DFT results

Q: What does PBEsol give for In3AlPN3 [P3m1, trigonal]?
A: The computed band gap is 0.0 eV.

Task: estimate the HISS result for AgAl4 [I4/mmm].
Answer: lowest optical phonon at the zone centre (negative if imaginary) 64.16 cm⁻¹

Task: estimate the r2SCAN+rVV10 result for SrCu2SiAs [I4mm, tetragonal] (in the SrPd2SiAs lattice).
Answer: density of states within about 0.2 eV of the Fermi level 0.249 states/eV per atom

Q: What does r2SCAN give for CsRbLi2Zn2O4 [C222, orthorhombic] (-1% strain applied along the [001] axis)?
A: The longest distance from Cs to its first shell of neighbours is 3.874 Å and the mean transverse strain is 0.225 %.